Computed values

## beta-Si$_3$N$_4$ [P6$_3$/m], silicon–hafnium complex (SiN–HfSi)
HSE06 hybrid DFT results
(+/0) donor level above the valence band: 3.15 eV
donor ionization energy (+/0): 2.63 eV
acceptor ionization energy (0/-): 3.38 eV
(0/-) acceptor level below the conduction band: 2.39 eV
(-/2-) double acceptor level above the valence band: 4.65 eV
(-/2-) double acceptor level below the conduction band: 1.12 eV

## BaAgSF [P4/nmm], Ba on Ag's site
DD-RSH-CAM results
remark: further charges may be stable
(+/-) transition level above the valence band: 3.09 eV
(+/-) transition level below the conduction band: 0.27 eV

## Ga$_2$SiS [I-42d], nitrogen-for-silicon substitution (NSi)
DD-RSH-CAM results
(+/-) transition level above the valence band: 1.52 eV
(+/-) transition level below the conduction band: 0.60 eV

## diamond cubic Si, tin–gold complex (SnSi–AuSi)
r2SCAN meta-GGA results
(+/0) donor level above the valence band: 0.19 eV
acceptor ionization energy (0/-): 0.57 eV